Computed values

- Au2 Mg1 (space group I4/mmm), zinc-on-magnesium substitution (Zn_{Mg}), 11.1% Zn: AM05 density of states N(E) averaged over approximately EF ± 0.4 eV 0.302 states/eV per atom
- Ge1 Si1 Sn2 (space group P3m1): PBEsol density of states N(E) averaged over approximately EF ± 0.4 eV 0.274 states/eV per atom
- Ge2 Mo1 Si4 W2 (space group Fmm2): r2SCAN+SOC density of states N(E) averaged over approximately EF ± 0.4 eV 0.131 states/eV per atom
- TiW (space group Pm-3m): PBEsol density of states N(E) averaged over approximately EF ± 0.4 eV 1.432 states/eV per atom
- Pt3 S1 Se7 Ti1 (space group Pm), neutral antisite titanium on the selenium sublattice (Ti_{Se}) (site 7 of 7), 24-atom cell: r2SCAN+rVV10 density of states N(E) averaged over approximately EF ± 0.4 eV 0.228 states/eV per atom
- Pt2Si (space group P-62m): LDA density of states N(E) averaged over approximately EF ± 0.4 eV 0.215 states/eV per atom
- Ag1 Cu1 Ni4 Sn2 (space group P4/mmm), antimony-on-tin substitution (Sb_{Sn}) (14-fold site), 12.5% Sb: LDA density of states N(E) averaged over approximately EF ± 0.4 eV 0.542 states/eV per atom
- C4 V3 W1 (space group Pm3̄m), boron-on-carbon substitution (B_{C}) (next to 6 V), 25% B: LDA density of states N(E) averaged over approximately EF ± 0.4 eV 0.527 states/eV per atom